DFT results

Q: What does HSE06+D3(BJ)//r2SCAN+rVV10 give for an individual Mg atom on an uncovered GaAs(110) substrate (unreacted with the surface) (remark: the same calculation in r2SCAN+rVV10 missed its lab check)?
A: The energy released on adsorbing a free atom from vacuum (positive if exothermic) is 1.60 eV.

Q: What does r2SCAN give for antipolar orthorhombic (Pbca) ZrO2 with Y on 12.5% of the cation sites and compensating vacancies on 3.12% of the O sites (clamped to the polar phase's (001) plane at -2% biaxial strain, in its own lowest orientation, one quasi-random Zr28Y4O62 cell) (remark: not checked against measurements; a more distorted form of the stress-free polar phase is lower)?
A: The energy relative to the polar o-phase (Pca2_1) film is -45.2 meV per formula unit.